{"formula": "LiMgB15C3N12", "sg": "R-3", "xc": "r2SCAN meta-GGA", "mean atomic volume [Å^3/atom]": 9.4}